{"formula": "CdZnTe2(001) [P-4m2] [zincblende (100)] with a CoSi(100) [P213] overlayer", "xc": "r2SCAN+rVV10", "smallest cross-interface atomic separation [Å]": 2.49, "interfacial dipole [eV]": 0.120}
{"formula": "HfO2(111) [Fm-3m] with a Cr2AlC(0001) [P63/mmc] overlayer", "xc": "r2SCAN+rVV10", "smallest cross-interface atomic separation [Å]": 2.00, "interfacial dipole [eV]": 0.807}
{"formula": "Sr3V2O8(0001) [R-3m] with a SrPd5(0001) [P6/mmm] overlayer", "xc": "r2SCAN+rVV10", "smallest cross-interface atomic separation [Å]": 2.21, "interfacial dipole [eV]": 3.20}
{"formula": "YOF(0001) [R-3m] with a TiRe(111) [Pm-3m] overlayer", "xc": "r2SCAN+rVV10", "smallest cross-interface atomic separation [Å]": 2.43, "interfacial dipole [eV]": 0.830}